Simulation summary

Rb₂Se₂O₇ (space group C2/c)
functional: r²SCAN shifted to the HSE06 gap
RI (long-wavelength limit): 1.63
electronic dielectric constant: 2.66
real refractive index (589 nm): 1.65
optical birefringence (λ → ∞): 0.013
Δn(589 nm): 0.013
νd: 49

LiRhSnO₄ (space group Imma)
functional: r2SCAN meta-GGA
hole effective mass along the a axis: 3.1 mₑ
m*h,b: 4.8 mₑ
c-axis hole effective mass: 5.8 mₑ

Mn3FeRh4 (space group Pmmm)
functional: r2SCAN meta-GGA
dNN(Fe–Rh): 2.59 angstrom
dNN(Mn–Rh): 2.62 angstrom

CeIn₂PuSe₄ (space group P2/m)
functional: r²SCAN+rVV10
hull distance: 86 meV/atom
cohesive energy of the solid: 4.39 eV/atom
density: 6.44 g/cm3

CaAu₃AlSn (space group C2/c)
functional: r2SCAN meta-GGA
unscreened plasma energy of the conduction electrons: 3.98 eV
smallest principal Drude plasma energy ħω_p: 3.02 eV
energy of the lowest-lying plasmon: 10.63 eV
plasmonic figure of merit −ε′/ε″ at 633 nm: 0.72
opaque-surface solar absorptance α_sol: 30 %
VLT (10 nm film): 23 %

Ti₃Ir₂Zn₂ (space group Cmmm)
functional: r2SCAN meta-GGA
ħω_p: 4.02 eV
vF,rms: 3.73 ×10⁵ m/s
figure of merit ρ0λ: 12.6 ×10⁻¹⁶ Ω m²
minimum plasma energy ħω_p: 2.75 eV
largest principal value of ωp: 4.57 eV
ρ × λ (best axis): 9.08 ×10⁻¹⁶ Ω m²

YZrZn₂ (space group P4/mmm)
functional: r2SCAN meta-GGA
formation energy from the elements: -0.29 eV/atom

YSc₆Hf₂ (space group P6̄m2)
functional: r2SCAN meta-GGA
calculated band gap with SOC: 0.00 eV

KVBr₃ (space group P6₃/mmc)
functional: r²SCAN+U+rVV10
mean Bader atomic volume of potassium: 23.9 Å3
mean Bader atomic volume of vanadium: 11.7 Å3
mean Bader atomic volume of bromine: 36.2 Å3

Rb3Cd2FeCl9 (space group C2/m)
functional: r²SCAN+U+rVV10
principal EFG component Vzz at the Cd site: -1.11 ×10²¹ V/m²
η of the EFG at Cd: 0.20
principal EFG component Vzz at the Fe site: 20.1 ×10²¹ V/m²
η of the EFG at Fe: 0.10

MgCoMn₃O₈ (space group R3̄m)
functional: HSE06 hybrid DFT
largest absolute integrated magnetization in any Mn atomic sphere: 2.70 Bohr magnetons
largest absolute integrated magnetization in any Co atomic sphere: 2.61 Bohr magnetons

AgCuZrSe₃ (space group Cmcm)
functional: r2SCAN meta-GGA
ΔE(VB1–VB2): 0.17 eV

AuTeO₄ (space group Cmmm)
functional: r²SCAN+rVV10
calculated band gap: 0.00 eV

Cr4OF11 (space group P1)
functional: r²SCAN+U shifted to the HSE06 gap
calculated absorption onset relative to the band gap: 0.04 eV
direct-transition absorption onset at α = 10 × 10⁴ cm⁻¹: 3.03 eV
coefficient of direct absorption for 589 nm light: 0.00 per μm
maximum theoretical PV efficiency for a 0.5-micrometer-thick absorber (direct absorption only): 5.6 %

ZrTi₂CuN (space group P4/mmm)
functional: r2SCAN meta-GGA
ħω_p: 2.97 eV
vF,rms: 3.21 ×10⁵ m/s
figure of merit ρ0λ: 18.9 ×10⁻¹⁶ Ω m²
minimum plasma energy ħω_p: 2.89 eV
largest principal value of ωp: 3.01 eV
ρ × λ (best axis): 17.7 ×10⁻¹⁶ Ω m²

U₂AsON (space group P3m1)
functional: r2SCAN meta-GGA
DOS(EF): 0.35 per eV per atom